Simulation summary

compound & space group & method & result \\
\hline
Sr$_{5}$Pt$_{2}$In & I4/mcm & r2SCAN meta-GGA & intensity reflection coefficient at 450 nm 49 %; intensity reflection coefficient at 550 nm 52 %; intensity reflection coefficient at 633 nm 52 %; intensity reflection coefficient at 650 nm 52 % \\
Sr$_{3}$BiO$_{6}$ & P2$_{1}$/c & r2SCAN meta-GGA & mean net atomic charge of Sr from Bader analysis 1.62 e; mean net atomic charge of Bi from Bader analysis 2.59 e; mean net atomic charge of O from Bader analysis -1.24 e \\
Hf6ZnSb2 & P-62m & r2SCAN meta-GGA & mean net atomic charge of Hf from Bader analysis 0.92 e; mean net atomic charge of Zn from Bader analysis -1.78 e; mean net atomic charge of Sb from Bader analysis -1.86 e \\
AuGe$_{2}$SiP$_{4}$ & Fmm2 & r2SCAN meta-GGA & calculated band gap including spin-orbit coupling 0.00 eV \\
ditantalum boride (Ta$_{2}$B) & I4/mcm & r2SCAN meta-GGA & N_5d(E$_{F}$) of Ta in states/(eV·Ta atom) 0.56; N_2p(E$_{F}$) of B in states/(eV·B atom) 0.067 \\
Li$_{4}$CoO$_{4}$ & P$\bar{1}$ & r2SCAN+U & V$_{zz}$(Co) -5.51 ×10²¹ V/m²; EFG asymmetry parameter η at the Co site 0.36; absolute value of eQV_zz/h at the cobalt nucleus 55.9 MHz; highest nuclear quadrupole resonance frequency of cobalt 11.8 MHz \\
CuNi4S8 & F-43m & r2SCAN meta-GGA & bulk modulus of elasticity 83.1 GPa \\
LiNpTiS$_{4}$ & Imma & r2SCAN meta-GGA & DOS(E$_{F}$) (with SOC) 0.34 per eV per atom \\